Computed values

Formula & Symmetry & Case & Theory & Remark & Result \\
\hline
oxygen in-diffusion at the Al-terminated (001) surface of θ-CuAl2 & - & most weakly bound O adatom at a coverage of 5.5 atoms/nm² (4 per cell), the rest remaining adsorbed, from its most stable surface site to its most stable subsurface site within 2.15 Å of the surface & r2SCAN+rVV10 + harmonic transition-state theory on rescaled rev-vdW-DF2 geometries and vibrations & not checked against measurements & log10 k (k in s⁻¹) at 200 °C -8.8; log10 k (k in s⁻¹) at 300 °C -5.0; log10 k (k in s⁻¹) at 400 °C -2.3 \\
conversion of surface-bound cyclo[C(C(CH)(CH3))CHCHC(CH3)(O)CHCH] to cyclo[C(C(CH)(CH3))CCHC(CH3)(O)CHCH] by O adatoms, with OH* as co-product, on Ru(10-11) & - & - & harmonic transition-state theory on r2SCAN+rVV10//rev-vdW-DF2 & the same calculation in rev-vdW-DF2 missed its lab check on barriers & log10 of the forward rate constant in site⁻¹ s⁻¹ at 200 °C and unit coverages -3.2; log10 of the forward rate constant in site⁻¹ s⁻¹ at 300 °C and unit coverages -0.4; log10 of the forward rate constant in site⁻¹ s⁻¹ at 400 °C and unit coverages 1.6; base-10 logarithm of the per-site reverse rate constant in s⁻¹ at 300 °C and unit coverages 0.6 \\
Ni2Al3 & P-3m1, #164 & Mg_i defect & RPBE + defect scattering theory & not checked against measurements & Δρ_0,avg/c in the dilute limit 1.98 μΩ cm per at.% \\
gaseous V(NMe2) & - & name: (dimethylamido)vanadium & ωB97M-V without VV10//ωB97X-D3(BJ) & not checked against measurements & mean electronic polarisability at zero frequency 18.0 Å3 \\
one gallium atom on an unsupported 1H-phase MoSe2 monolayer with one selenium vacancy on the upper side & - & - & HSE06+rVV10 on r2SCAN+rVV10 geometries & not checked against measurements; assumes that the spin changes freely & permeation barrier through the sheet from the upper side, relative to the adsorption site where the atom lands 3.80 eV; out-of-plane diffusion barrier across the sheet from the bottom side, from the landing site 2.98 eV \\
reaction Si(SiH3)2(OH)-SiH3 + H2O (Si-Si cleavage, aqueous, Si cluster model) & - & competing associative path, not the lowest found, 2 extra explicit waters, pure water & ωB97M-V/SMD//B3LYP-D4 & this method missed its lab check & effective activation Gibbs energy at 25 °C (maximum rise above the lowest preceding minimum, reactants included) 120.0 kJ mol⁻¹ \\
Si(001)-2x1:F & - & reaction H2(g) + F* → H* + HF(g) (exchange with a surface group; the two bonds swap partners) at a surface Si atom, 2.36 nm² surface cell & rev-vdW-DF2//r2SCAN+rVV10 & not checked against measurements & E_a from the adsorbed state 1.97 eV; transition state energy with respect to the isolated reactants 1.91 eV; energy barrier of the reverse surface reaction, from adsorbed products 1.34 eV; overall activation energy, largest rise from any state to a later one, with desorption included 1.97 eV \\
the gas-phase dissociative ionization e⁻ + Ti(SiH3)(OMe)3 → Ti(OMe)3⁺ + SiH3 + 2 e⁻ & - & - & B2GP-PLYP-D3(BJ)//ωB97X-D3(BJ) & not checked against measurements & thermochemical onset at 0 K 8.61 eV \\
cubic diamond (C) & - & Cl_C defect, charge +2, spin 1/2, about C3v symmetry, nucleus: C with 4 C at 1.48 to 1.55 Å, 1.48 Å from the atom with the most spin, mean of 3 alike & HSE06 hybrid DFT & - & ¹³C hyperfine tensor eigenvalue with the smallest absolute value -19.1 MHz; principal ¹³C hyperfine coupling constant of intermediate magnitude -20.9 MHz; ¹³C hyperfine tensor eigenvalue with the largest absolute value -22.7 MHz; part of the ¹³C hyperfine constant a_iso due to core-electron spin polarization 2.67 MHz \\
Co_2 on clean distorted-cubic TaN(100) & - & most stable structure located, not reacted with the substrate & r2SCAN+rVV10 & this method missed its lab check; the slab's magnetism may be an artefact; a soft, vacancy-free slab, unlike the real crystal; the reference is hcp Co, though this method puts fcc lower & formation energy per metal atom (reference: bulk metal) 1.54 eV \\
an isolated pair of neutral Be and P atoms & - & lowest electronic state found, relative to the separate atoms & scalar-relativistic PBE0 & not checked against measurements & interaction potential at an internuclear distance of 0.3 Å 698.1 eV; interaction potential at an internuclear distance of 0.35 Å 497.7 eV; interaction potential at an internuclear distance of 0.4 Å 359.6 eV; interaction potential at an internuclear distance of 0.45 Å 263.4 eV; interaction potential at an internuclear distance of 0.5 Å 196.0 eV; interaction potential at an internuclear distance of 0.6 Å 114.0 eV \\
the gas-phase dissociative ionization e⁻ + WCl3Br → WCl3 + Br⁺ + 2 e⁻ & - & - & CCSD(T)//ωB97X-D3(BJ) & not checked against measurements & thermochemical onset at 0 K 14.80 eV \\
monoclinic ZrO2 & - & (Ge_Zr + V_O) complex, lowest-energy configuration for each charge state & DD-r2SCAN & the supercell may bias an open shell's anisotropy; not checked against measurements & strain derivative of the defect formation energy, dE_f/dε, for biaxial tension in the (001) plane, q = -1, E_F at the VBM -61 meV/%; first derivative of the defect formation energy with respect to tensile strain, [100] uniaxial stress, q = -1, Fermi level pinned at the top of the valence band -81 meV/% \\
gas-phase dissociative ionization e⁻ + GeCl3(OSiMe3) → GeCl2(OSiMe3) + Cl⁺ + 2 e⁻ & - & - & r2SCAN-D4//ωB97X-D3(BJ) & not checked against measurements & thermochemical onset at 0 K 16.84 eV \\
Cu3Al & Pmmn & Cu vacancy, the 4e Cu site, with the a axis shorter than b & r2SCAN + defect scattering theory & not checked against measurements & Δρ_0,avg/c in the dilute limit 3.32 μΩ cm per at.%; a-axis residual resistivity per atomic percent in the dilute limit 2.57 μΩ cm per at.%; specific residual resistivity along the b axis (dilute limit) 3.62 μΩ cm per at.%; residual resistivity increase per at.% of defects along [001], dilute limit 3.76 μΩ cm per at.% \\
gas-phase ion-pair formation e⁻ + GaMe2(OMe) → GaMe(OMe)⁺ + CH3⁻ + e⁻ & - & - & CCSD(T)//ωB97X-D3(BJ) & not checked against measurements & thermochemical onset at 0 K 9.76 eV \\